crystal  space group  functional  result
La₄Rh₂In₅  P2/m  DFT (r2SCAN)  reflectance at a wavelength of 450 nm 50 %; reflectance at a wavelength of 550 nm 54 %; reflectance at a wavelength of 633 nm 59 %; reflectance at a wavelength of 650 nm 60 %
PdPt₂Zn₄  I4/mmm  DFT (r2SCAN)  theoretical E_g^SOC 0.00 eV